{"compound": "Pd5Au", "space_group": "C2/m", "system": "(010) surface, 4.1 Å film", "method": "HSE12s", "remark": "doubtful", "near-Fermi-level density of states (DOS, window half-width ≈ 0.2 eV) [states/eV per atom]": 0.793}
{"compound": "Mo3Cr", "space_group": "P4/mmm", "system": "(110) surface, 8.7 Å film", "method": "r2SCAN", "near-Fermi-level density of states (DOS, window half-width ≈ 0.2 eV) [states/eV per atom]": 0.879}
{"compound": "TlSe-type In₀.₅Ga₀.₅Se", "system": "(1 0 0) facet, 12.1 Å film", "method": "r²SCAN+D3(BJ)-ATM", "near-Fermi-level density of states (DOS, window half-width ≈ 0.2 eV) [states/eV per atom]": 0.154}
{"compound": "Sc₃PdAl₃Si₂", "space_group": "P6̄2m, No. 189", "system": "(101̄0) facet, 17.1 Å film", "method": "r²SCAN+D3(BJ)", "near-Fermi-level density of states (DOS, window half-width ≈ 0.2 eV) [states/eV per atom]": 0.351}
{"compound": "ScPdAg", "space_group": "Cmcm, No. 63", "system": "(0 0 1) facet, 10.7 Å film", "method": "r²SCAN+SOC", "near-Fermi-level density of states (DOS, window half-width ≈ 0.2 eV) [states/eV per atom]": 0.573}
{"compound": "ordered GaAs₀.₅Sb₀.₅", "space_group": "P2₁, No. 4", "system": "(1 0 0) facet, 11.4 Å film", "method": "r2SCAN", "near-Fermi-level density of states (DOS, window half-width ≈ 0.2 eV) [states/eV per atom]": 0.200}
{"compound": "Ni₂Al₅", "space_group": "C2/c, No. 15", "system": "(0 0 1) facet, 16.5 Å film", "method": "HSE03", "near-Fermi-level density of states (DOS, window half-width ≈ 0.2 eV) [states/eV per atom]": 0.309}
{"compound": "Ti₂Pt₃", "space_group": "Cmcm, No. 63", "system": "(0 0 1) facet, 6.9 Å film", "method": "vdW-DF-cx", "near-Fermi-level density of states (DOS, window half-width ≈ 0.2 eV) [states/eV per atom]": 0.669}
{"compound": "HfZrAg2", "space_group": "P4mm", "method": "r²SCAN+SOC", "near-Fermi-level density of states (DOS, window half-width ≈ 0.2 eV) [states/eV per atom]": 0.529, "mean magnitude of the group velocity on the Fermi surface [10⁵ m/s]": 4.663}
{"compound": "MoAl₄", "space_group": "I4/m, No. 87", "system": "(1 0 1) facet, 12.4 Å film", "method": "r2SCAN", "near-Fermi-level density of states (DOS, window half-width ≈ 0.2 eV) [states/eV per atom]": 0.488}
{"compound": "CaZnGa₃", "space_group": "I4̄m2, No. 119", "system": "(1 0 0) facet, 4.2 Å film", "method": "PBEsol", "remark": "doubtful", "near-Fermi-level density of states (DOS, window half-width ≈ 0.2 eV) [states/eV per atom]": 0.425}
{"compound": "Ta₃W₂Mo₃", "space_group": "Immm, No. 71", "method": "HSEsol", "near-Fermi-level density of states (DOS, window half-width ≈ 0.2 eV) [states/eV per atom]": 0.397}